First-principles data

## a-W72Ni5N23
DFT-r2SCAN results
remark: a learned potential made the glass
mass density: 16.53 g/cm³
⟨CN⟩: 10.6
bond length averaged over all bonds: 2.705 Å
formation energy per atom (E_form): 0.162 eV per atom

## Co64W11B11P14 amorphous alloy
DFT-r2SCAN results
remark: a learned potential made the glass
mass density: 9.742 g/cm³
⟨CN⟩: 11.7
bond length averaged over all bonds: 2.462 Å
formation energy per atom (E_form): -0.0366 eV per atom

## a-Ag20Sb16Te38Se26
r²SCAN+rVV10 results
remark: a learned potential made the glass
mass density: 6.243 g/cm³
E: 28.3 GPa
⟨CN⟩: 3.57
bond length averaged over all bonds: 2.793 Å
formation energy per atom (E_form): -0.0343 eV per atom

## amorphous 39.9In2O3·39.2ZnO·21SnO2
r²SCAN+rVV10 results
remark: a learned potential made the glass
mass density: 6.594 g/cm³
E: 111 GPa
average number of nearest neighbors per cation: 5.34
bond length averaged over all bonds: 2.111 Å
formation energy per atom (E_form): -1.73 eV per atom

## a-Ge5Si28Te45S22
r²SCAN+rVV10 results
remark: a learned potential made the glass
mass density: 3.786 g/cm³
E: 16.1 GPa
⟨CN⟩: 2.67
bond length averaged over all bonds: 2.426 Å
formation energy per atom (E_form): -0.176 eV per atom

## a-Ga16As45Se39
r²SCAN+rVV10 results
remark: a learned potential made the glass
mass density: 4.680 g/cm³
E: 25.5 GPa
⟨CN⟩: 2.93
bond length averaged over all bonds: 2.454 Å
formation energy per atom (E_form): -0.187 eV per atom

## a-Si45Te19Se36
DFT-r2SCAN results
remark: a learned potential made the glass
static relative permittivity εr: 8.13

## amorphous 46.9Al2O3·43.8SiO2·9.4B2O3
r²SCAN+rVV10 results
remark: a learned potential made the glass
mass density: 2.753 g/cm³
E: 107 GPa
average number of nearest neighbors per cation: 4.19
bond length averaged over all bonds: 1.721 Å
formation energy per atom (E_form): -3.03 eV per atom

## Zr50Hf17B33 amorphous alloy
DFT-r2SCAN results
remark: a learned potential made the glass
mass density: 7.642 g/cm³
⟨CN⟩: 11.4
bond length averaged over all bonds: 2.879 Å
formation energy per atom (E_form): -0.233 eV per atom

## amorphous 51.4HfO2·21.5La2O3·17.4Ta2O5·9.7SiO2
r²SCAN+rVV10 results
remark: a learned potential made the glass
mass density: 7.619 g/cm³
E: 106 GPa
average number of nearest neighbors per cation: 6.42
bond length averaged over all bonds: 2.208 Å
formation energy per atom (E_form): -3.54 eV per atom

## a-Ge18As27Te45.1Se9.9
DFT-HSE06 results
remark: a learned potential made the glass
calculated energy gap excluding band tails: 1.50 eV

## amorphous Si70Ca24B6 oxynitride with 16% N
DFT-r2SCAN results
remark: a learned potential made the glass
static relative permittivity εr: 6.59